DFT results

## CaSr$_5$Te$_6$ (space group C2/m), electrons
r2SCAN + spin-orbit coupling results
Seebeck coefficient at 300 K and a carrier concentration of 1e+18 cm⁻³: -482 μV K⁻¹
Seebeck coefficient at 300 K and a carrier concentration of 1e+19 cm⁻³: -287 μV K⁻¹
Seebeck coefficient at 300 K and a carrier concentration of 1e+20 cm⁻³: -116 μV K⁻¹
Seebeck coefficient at 300 K and a carrier concentration of 1e+21 cm⁻³: -25 μV K⁻¹